| formula | space group | case | theory | result |
|---|---|---|---|---|
| ZnAuY4 | P4/mmm, tetragonal | biaxially strained by +2.4% in the (001) plane | PBEsol | density of states within about 0.2 eV of the Fermi level 1.562 states/eV per atom; energy relative to the unstrained cell 6.205 meV/atom; mean in-plane stress, positive in tension 1.594 GPa |
| Ni2AgIn4 | R-3m | - | r2SCAN | density of states within about 0.2 eV of the Fermi level 0.450 states/eV per atom; shear modulus (Hill average) 27.54 GPa; Young's modulus (Hill average) 74.21 GPa; elastic constant C11 110.3 GPa; elastic constant C12 64.89 GPa; elastic constant C13 64.54 GPa |